Relaxed structures from a DFT study of Na on Zn's site at the Zn core of the 30° Shockley partial in ZnTe (F-43m)

They can include metastable forms and reference structures, such as a clean host or a free molecule. Learned potentials proposed many of the starting structures, and made any amorphous part.

The defect in the perfect supercell (NaTe288Zn287, charge +1), relaxed in r2SCAN:
576
Lattice="22.469 -21.184 0 22.469 21.184 0 0 0 17.2967" pbc="T T T"
Te 22.468 -18.536 0.001
Zn 24.964 -17.657 0.002
Te 17.474 -14.998 0.001
Te 24.958 -15.009 0.003
Zn 19.972 -14.121 0.002
Zn 27.454 -14.128 0.004
Te 12.482 -11.471 0
Te 19.968 -11.472 0.001
Te 27.446 -11.482 0.005
Zn 14.978 -10.59 0.001
Zn 22.465 -10.593 0.003
Zn 29.945 -10.598 0.003
Te 29.892 -7.951 0.03
Te 14.978 -7.941 0
Te 22.459 -7.944 0.002
Zn 9.987 -7.059 0
Zn 17.474 -7.06 0.001
Zn 24.956 -7.063 0.003
Zn 32.389 -7.089 0.001
Te 9.988 -4.411 0
Te 17.476 -4.412 0.001
Te 24.965 -4.414 0.002
Te 32.46 -4.421 0.003
Zn 4.993 -3.53 0
Zn 12.483 -3.529 0.001
Zn 19.974 -3.532 0.001
Zn 27.465 -3.536 0.001
Zn 34.948 -3.473 0.004
Te 4.994 -0.883 0.001
Te 12.484 -0.881 0.001
Te 19.975 -0.884 0.001
Te 27.464 -0.885 0.001
Te 42.446 -0.881 -0.001
Te 34.937 -0.824 0.024
Zn 0.001 -0.002 0.002
Zn 7.49 -0.001 0.002
Zn 14.979 0.002 0.001
Zn 22.471 -0.001 0.001
Zn 29.963 -0.004 0
Zn 37.449 0.009 0
Te 7.489 2.646 0.002
Te 14.98 2.65 0.001
Te 22.471 2.648 0.001
Te 29.959 2.648 0.001
Te 37.449 2.663 0.002
Zn 9.986 3.53 0.003
Zn 17.477 3.528 0.001
Zn 24.967 3.53 0.001
Zn 32.452 3.537 0.001
Zn 39.947 3.537 0.002
Te 9.986 6.175 0.002
Te 17.478 6.174 0.002
Te 24.967 6.179 0
Te 32.453 6.186 0
Zn 12.481 7.073 0.003
Zn 19.971 7.065 0.002
Zn 27.462 7.061 0.001
Zn 34.951 7.064 0.001
Te 19.972 9.712 0
Te 27.464 9.71 0
Zn 15.004 10.574 0.044
Zn 22.466 10.594 0.001
Zn 29.957 10.595 0
Te 22.478 13.242 0
Te 29.962 13.243 0
Zn 17.503 14.101 0.043
Zn 24.97 14.123 -0.001
Te 24.968 16.772 0
Zn 19.963 17.648 -0.001
Te 15.083 13.169 0.161
Zn 21.218 -17.656 2.163
Te 21.216 -15.007 2.164
Te 28.71 -15.005 2.164
Zn 16.227 -14.12 2.164
Zn 23.712 -14.126 2.165
Te 16.225 -11.471 2.163
Te 23.707 -11.478 2.166
Te 31.207 -11.472 2.162
Zn 11.234 -10.59 2.163
Zn 18.722 -10.591 2.164
Zn 26.204 -10.596 2.168
Zn 33.708 -10.584 2.155
Te 11.236 -7.941 2.161
Te 18.719 -7.942 2.163
Te 26.182 -7.948 2.175
Te 33.705 -7.937 2.155
Zn 13.73 -7.059 2.162
Zn 21.216 -7.062 2.164
Zn 28.67 -7.063 2.186
Zn 36.229 -7.087 2.196
Te 6.244 -4.411 2.162
Te 13.732 -4.411 2.162
Te 21.22 -4.414 2.163
Te 28.706 -4.413 2.167
Te 36.194 -4.419 2.154
Zn 8.739 -3.53 2.163
Zn 16.228 -3.53 2.163
Zn 23.718 -3.532 2.164
Zn 31.211 -3.538 2.155
Zn 38.69 -3.542 2.152
Te 1.252 -0.881 2.163
Te 8.739 -0.882 2.163
Te 16.228 -0.881 2.163
Te 23.718 -0.884 2.163
Te 31.204 -0.882 2.166
Te 38.695 -0.885 2.159
Zn 3.747 0.001 2.163
Zn 11.235 0 2.164
Zn 18.726 -0.003 2.163
Zn 26.216 -0.002 2.162
Zn 33.69 0.029 2.182
Zn 41.19 -0.004 2.159
Te 3.746 2.649 2.163
Te 11.235 2.647 2.165
Te 18.727 2.644 2.163
Te 26.215 2.647 2.162
Te 41.191 2.647 2.162
Te 33.697 2.674 2.171
Zn 6.242 3.532 2.164
Zn 13.73 3.53 2.164
Zn 21.222 3.53 2.163
Zn 28.711 3.529 2.163
Zn 36.2 3.536 2.165
Te 13.732 6.176 2.164
Te 21.223 6.178 2.162
Te 28.711 6.179 2.162
Te 36.199 6.186 2.164
Zn 16.238 7.03 2.181
Zn 8.738 7.065 2.162
Zn 23.718 7.062 2.163
Zn 31.204 7.065 2.163
Te 16.25 9.664 2.194
Te 23.721 9.709 2.161
Te 31.207 9.713 2.161
Zn 18.728 10.59 2.17
Zn 26.215 10.593 2.162
Te 18.778 13.237 2.193
Te 26.221 13.241 2.161
Zn 21.257 14.123 2.179
Zn 28.714 14.125 2.161
Te 21.227 16.773 2.161
Zn 23.719 17.655 2.163
Te 22.468 -18.536 4.324
Zn 24.964 -17.654 4.325
Te 17.472 -15.005 4.325
Te 24.964 -15.005 4.325
Zn 19.969 -14.124 4.326
Zn 27.461 -14.122 4.326
Te 12.481 -11.471 4.325
Te 19.966 -11.475 4.326
Te 27.46 -11.474 4.327
Zn 14.977 -10.59 4.325
Zn 22.463 -10.594 4.328
Zn 29.959 -10.591 4.325
Te 14.976 -7.942 4.324
Te 22.454 -7.945 4.33
Te 29.953 -7.943 4.328
Zn 9.989 -7.059 4.324
Zn 17.471 -7.06 4.324
Zn 24.947 -7.061 4.336
Zn 32.458 -7.068 4.315
Te 9.989 -4.411 4.324
Te 17.475 -4.412 4.325
Te 24.962 -4.413 4.328
Te 32.454 -4.414 4.323
Te 39.944 -4.415 4.321
Zn 4.996 -3.528 4.325
Zn 12.484 -3.529 4.325
Zn 19.973 -3.533 4.325
Zn 27.461 -3.531 4.327
Zn 34.955 -3.536 4.313
Te 4.996 -0.88 4.325
Te 12.484 -0.881 4.326
Te 19.974 -0.885 4.324
Te 27.459 -0.881 4.327
Te 34.948 -0.88 4.324
Te 42.44 -0.884 4.323
Zn -0.002 -0.002 4.324
Zn 7.491 0.003 4.325
Zn 14.98 -0.001 4.326
Zn 22.47 -0.002 4.324
Zn 29.956 -0.003 4.326
Zn 37.447 -0.005 4.322
Te 14.981 2.647 4.327
Te 22.471 2.647 4.324
Te 29.956 2.649 4.326
Te 37.446 2.648 4.324
Te 7.491 2.65 4.326
Zn 9.987 3.535 4.326
Zn 17.482 3.513 4.331
Zn 24.967 3.53 4.324
Zn 32.447 3.542 4.333
Zn 39.943 3.528 4.324
Te 9.988 6.182 4.325
Te 17.489 6.157 4.338
Te 24.968 6.178 4.323
Te 32.451 6.19 4.327
Zn 12.485 7.066 4.325
Zn 19.979 7.056 4.328
Zn 27.463 7.061 4.324
Zn 34.95 7.064 4.326
Te 12.485 9.713 4.324
Te 19.985 9.703 4.329
Te 27.466 9.71 4.323
Zn 14.986 10.587 4.329
Zn 22.478 10.59 4.328
Zn 29.959 10.596 4.323
Te 22.498 13.237 4.337
Te 29.964 13.244 4.322
Zn 17.483 14.117 4.326
Zn 24.986 14.125 4.33
Te 24.971 16.773 4.325
Zn 19.97 17.648 4.322
Te 14.989 13.234 4.367
Zn 21.219 -17.655 6.486
Te 21.218 -15.006 6.487
Te 28.711 -15.003 6.488
Zn 16.225 -14.123 6.486
Zn 23.716 -14.124 6.487
Te 16.223 -11.474 6.487
Te 23.714 -11.475 6.488
Te 31.208 -11.471 6.489
Zn 11.233 -10.588 6.487
Zn 18.719 -10.593 6.487
Zn 26.212 -10.592 6.489
Te 11.235 -7.94 6.487
Te 18.713 -7.944 6.487
Te 26.208 -7.944 6.488
Te 33.697 -7.94 6.487
Zn 13.73 -7.059 6.487
Zn 21.207 -7.061 6.488
Zn 28.709 -7.063 6.489
Zn 36.195 -7.06 6.493
Te 6.247 -4.41 6.486
Te 13.732 -4.411 6.487
Te 21.218 -4.413 6.488
Te 28.709 -4.413 6.488
Te 36.195 -4.409 6.485
Zn 8.741 -3.527 6.487
Zn 16.228 -3.531 6.487
Zn 23.715 -3.53 6.488
Zn 31.209 -3.536 6.487
Zn 38.695 -3.539 6.486
Te 1.249 -0.882 6.486
Te 8.741 -0.88 6.487
Te 16.229 -0.883 6.488
Te 23.715 -0.882 6.488
Te 31.205 -0.884 6.487
Te 38.695 -0.885 6.486
Zn 3.744 0.001 6.487
Zn 11.236 0.003 6.487
Zn 18.728 -0.011 6.489
Zn 26.211 0.001 6.488
Zn 33.702 -0.002 6.486
Zn 41.191 -0.005 6.486
Te 3.745 2.649 6.487
Te 18.733 2.634 6.49
Te 26.212 2.649 6.488
Te 41.191 2.647 6.486
Te 11.236 2.651 6.488
Te 33.7 2.651 6.486
Zn 6.241 3.533 6.487
Zn 13.733 3.533 6.488
Zn 21.226 3.525 6.489
Zn 28.707 3.531 6.487
Zn 36.198 3.529 6.486
Te 13.733 6.181 6.489
Te 21.23 6.172 6.488
Te 28.709 6.181 6.487
Te 36.197 6.18 6.486
Zn 8.739 7.065 6.488
Zn 16.233 7.053 6.49
Zn 23.724 7.058 6.489
Zn 31.201 7.071 6.486
Te 16.238 9.699 6.488
Te 23.729 9.705 6.487
Te 31.206 9.718 6.486
Zn 11.239 10.595 6.489
Zn 18.731 10.589 6.487
Zn 26.222 10.592 6.487
Te 18.741 13.237 6.485
Te 26.234 13.24 6.487
Zn 21.233 14.122 6.487
Zn 28.724 14.127 6.487
Te 21.223 16.771 6.486
Zn 23.718 17.653 6.486
Te 22.468 -18.536 8.648
Zn 24.965 -17.653 8.649
Te 17.473 -15.005 8.648
Te 24.964 -15.005 8.649
Zn 19.97 -14.124 8.648
Te 12.481 -11.47 8.648
Te 19.967 -11.475 8.648
Zn 14.977 -10.59 8.648
Zn 22.464 -10.594 8.648
Te 14.976 -7.941 8.649
Te 22.455 -7.945 8.646
Zn 9.99 -7.059 8.65
Zn 24.949 -7.061 8.642
Te 9.989 -4.41 8.649
Te 17.475 -4.412 8.65
Te 24.962 -4.412 8.648
Zn 4.997 -3.527 8.648
Zn 12.484 -3.529 8.649
Zn 27.461 -3.531 8.649
Te 4.996 -0.88 8.648
Te 12.484 -0.881 8.649
Te 27.459 -0.881 8.648
Te 34.948 -0.878 8.647
Te 42.441 -0.884 8.648
Zn -0.002 -0.001 8.648
Zn 7.492 0.003 8.649
Zn 14.98 -0.001 8.65
Zn 29.956 -0.002 8.648
Zn 37.447 -0.004 8.65
Te 14.981 2.647 8.65
Te 29.957 2.649 8.647
Te 37.446 2.648 8.647
Te 7.491 2.651 8.649
Zn 9.987 3.535 8.65
Zn 17.481 3.515 8.648
Zn 32.448 3.543 8.639
Zn 39.943 3.529 8.648
Te 17.488 6.159 8.643
Te 32.451 6.191 8.645
Zn 19.98 7.056 8.649
Zn 34.95 7.065 8.646
Te 19.986 9.703 8.644
Zn 14.987 10.587 8.648
Zn 22.479 10.59 8.647
Te 14.99 13.235 8.618
Te 22.497 13.238 8.639
Zn 17.485 14.117 8.645
Zn 24.985 14.126 8.645
Te 24.972 16.773 8.647
Zn 19.971 17.649 8.649
Zn 27.462 -14.122 8.65
Te 27.46 -11.474 8.65
Zn 29.959 -10.591 8.653
Te 29.952 -7.942 8.651
Zn 17.471 -7.06 8.65
Zn 32.456 -7.067 8.659
Te 32.455 -4.414 8.65
Te 39.944 -4.416 8.651
Zn 19.973 -3.534 8.652
Zn 34.955 -3.533 8.656
Te 19.975 -0.886 8.653
Zn 22.471 -0.001 8.652
Te 22.471 2.647 8.653
Zn 24.967 3.53 8.652
Te 9.988 6.183 8.651
Te 24.969 6.178 8.652
Zn 12.486 7.067 8.652
Zn 27.463 7.061 8.651
Te 12.485 9.714 8.654
Te 27.466 9.71 8.651
Zn 29.959 10.596 8.651
Te 29.965 13.244 8.651
Zn 21.219 -17.655 10.81
Te 21.216 -15.006 10.81
Te 28.71 -15.004 10.812
Zn 16.227 -14.119 10.809
Zn 23.713 -14.125 10.81
Te 16.225 -11.47 10.81
Te 23.709 -11.477 10.81
Te 31.208 -11.471 10.815
Zn 11.234 -10.59 10.811
Zn 18.722 -10.591 10.81
Zn 26.206 -10.596 10.81
Te 11.236 -7.941 10.812
Te 18.719 -7.942 10.811
Te 26.184 -7.947 10.803
Te 33.705 -7.936 10.818
Zn 13.73 -7.059 10.812
Zn 21.216 -7.062 10.812
Zn 28.673 -7.063 10.795
Zn 36.223 -7.08 10.786
Te 6.244 -4.411 10.81
Te 13.732 -4.41 10.812
Te 21.221 -4.414 10.813
Te 28.707 -4.412 10.808
Te 36.195 -4.416 10.814
Zn 8.739 -3.529 10.811
Zn 16.228 -3.529 10.812
Zn 23.718 -3.532 10.813
Zn 31.212 -3.537 10.82
Zn 38.691 -3.541 10.82
Te 1.253 -0.88 10.808
Te 8.739 -0.882 10.81
Te 16.229 -0.881 10.812
Te 23.719 -0.883 10.813
Te 31.204 -0.881 10.807
Te 38.695 -0.884 10.812
Zn 3.748 0.002 10.81
Zn 11.235 0 10.811
Zn 18.726 -0.003 10.814
Zn 26.216 -0.002 10.814
Zn 33.69 0.031 10.791
Zn 41.191 -0.003 10.812
Te 3.746 2.65 10.81
Te 11.235 2.648 10.811
Te 18.727 2.644 10.815
Te 26.215 2.647 10.813
Te 41.191 2.648 10.809
Te 33.697 2.676 10.801
Zn 6.242 3.532 10.812
Zn 13.73 3.53 10.812
Zn 21.222 3.53 10.814
Zn 28.711 3.529 10.812
Zn 36.2 3.537 10.807
Te 13.732 6.176 10.813
Te 21.224 6.178 10.815
Te 28.711 6.179 10.812
Te 36.199 6.187 10.809
Zn 16.237 7.032 10.802
Zn 8.738 7.066 10.815
Zn 23.719 7.062 10.813
Zn 31.205 7.065 10.811
Te 16.251 9.667 10.784
Te 23.721 9.71 10.813
Te 31.207 9.714 10.812
Zn 11.24 10.601 10.823
Zn 18.731 10.589 10.804
Zn 26.216 10.593 10.812
Te 18.78 13.236 10.778
Te 26.222 13.241 10.812
Zn 21.258 14.125 10.798
Zn 28.715 14.126 10.812
Te 21.229 16.774 10.809
Zn 23.721 17.656 10.809
Te 15.092 13.165 12.803
Te 34.936 -0.824 12.947
Zn 15.002 10.569 12.938
Zn 17.508 14.105 12.93
Te 22.469 -18.535 12.971
Zn 24.965 -17.656 12.972
Te 17.475 -14.997 12.971
Te 24.959 -15.008 12.972
Zn 19.972 -14.12 12.972
Zn 27.456 -14.127 12.973
Te 12.482 -11.47 12.973
Te 19.968 -11.472 12.972
Te 27.449 -11.48 12.972
Zn 14.978 -10.59 12.973
Zn 22.466 -10.593 12.973
Zn 29.948 -10.595 12.977
Te 14.978 -7.941 12.973
Te 22.46 -7.944 12.974
Te 29.898 -7.948 12.95
Zn 9.988 -7.059 12.973
Zn 17.474 -7.06 12.974
Zn 24.956 -7.063 12.974
Zn 32.398 -7.085 12.974
Te 9.988 -4.411 12.973
Te 17.476 -4.411 12.974
Te 24.965 -4.414 12.974
Te 32.461 -4.419 12.972
Te 39.948 -4.416 12.977
Zn 4.994 -3.53 12.973
Zn 12.483 -3.529 12.973
Zn 19.974 -3.532 12.975
Zn 27.466 -3.536 12.975
Zn 34.948 -3.474 12.965
Te 4.994 -0.882 12.972
Te 12.484 -0.88 12.974
Te 19.975 -0.884 12.975
Te 27.465 -0.885 12.974
Te 42.447 -0.879 12.971
Zn 0.003 -0.001 12.971
Zn 7.49 -0.001 12.973
Zn 14.98 0.002 12.975
Zn 22.471 -0.001 12.975
Zn 29.963 -0.004 12.974
Zn 37.448 0.008 12.972
Te 7.489 2.647 12.973
Te 14.98 2.65 12.975
Te 22.471 2.648 12.976
Te 29.959 2.648 12.973
Te 37.449 2.662 12.969
Zn 9.986 3.53 12.973
Zn 17.478 3.528 12.977
Zn 24.967 3.53 12.975
Zn 32.452 3.538 12.972
Zn 39.947 3.537 12.97
Te 9.985 6.176 12.975
Te 17.479 6.174 12.977
Te 24.967 6.179 12.975
Te 32.454 6.187 12.973
Zn 12.48 7.071 12.975
Zn 19.971 7.066 12.975
Zn 27.462 7.062 12.974
Zn 34.951 7.064 12.972
Te 12.485 9.713 12.982
Te 19.972 9.713 12.975
Te 27.464 9.71 12.974
Zn 22.467 10.595 12.973
Zn 29.958 10.595 12.973
Te 22.479 13.242 12.975
Te 29.962 13.243 12.973
Zn 24.971 14.124 12.975
Te 24.968 16.772 12.972
Zn 19.966 17.651 12.971
Zn 21.232 -17.642 15.135
Te 21.222 -14.995 15.135
Te 28.689 -15.026 15.136
Zn 16.227 -14.12 15.135
Zn 23.719 -14.12 15.136
Te 16.225 -11.471 15.135
Te 23.711 -11.473 15.136
Te 31.162 -11.521 15.138
Zn 11.234 -10.59 15.135
Zn 18.722 -10.591 15.136
Zn 26.209 -10.594 15.137
Zn 33.646 -10.613 15.137
Te 33.492 -8.018 15.135
Te 11.236 -7.941 15.135
Te 18.719 -7.942 15.136
Te 26.197 -7.946 15.137
Zn 13.731 -7.059 15.135
Zn 21.216 -7.062 15.136
Zn 28.698 -7.068 15.137
Na 36.19 -7.043 15.123
Te 6.244 -4.411 15.135
Te 13.732 -4.411 15.135
Te 21.221 -4.414 15.136
Te 28.713 -4.416 15.136
Te 36.203 -4.168 15.13
Zn 8.739 -3.529 15.135
Zn 16.228 -3.53 15.136
Zn 23.719 -3.533 15.136
Zn 31.218 -3.542 15.137
Zn 38.706 -3.472 15.133
Te 1.247 -0.885 15.134
Te 8.739 -0.881 15.135
Te 16.229 -0.881 15.136
Te 23.72 -0.883 15.136
Te 31.21 -0.886 15.135
Te 38.728 -0.823 15.134
Zn 3.742 -0.007 15.135
Zn 11.235 0.002 15.136
Zn 18.726 -0.002 15.137
Zn 26.217 -0.003 15.136
Zn 33.703 0.009 15.134
Zn 41.219 0.031 15.134
Te 3.737 2.64 15.135
Te 11.235 2.65 15.136
Te 18.727 2.645 15.137
Te 26.216 2.647 15.136
Te 33.7 2.662 15.134
Te 41.205 2.676 15.134
Zn 6.232 3.514 15.136
Zn 13.73 3.536 15.137
Zn 21.222 3.532 15.137
Zn 28.712 3.529 15.136
Zn 36.2 3.535 15.134
Te 13.731 6.183 15.137
Te 21.221 6.18 15.136
Te 28.711 6.179 15.135
Te 36.199 6.185 15.134
Zn 8.713 7.029 15.138
Zn 16.228 7.069 15.139
Zn 23.716 7.063 15.136
Zn 31.205 7.065 15.135
Te 16.223 9.71 15.137
Te 23.718 9.711 15.136
Te 31.207 9.714 15.135
Zn 18.713 10.602 15.136
Zn 26.213 10.593 15.136
Te 18.726 13.247 15.134
Te 26.221 13.241 15.135
Zn 21.215 14.119 15.136
Zn 28.713 14.125 15.135
Te 21.221 16.77 15.134
Zn 23.714 17.65 15.135
Te 39.944 -4.418 17.29
Te 12.485 9.715 17.292
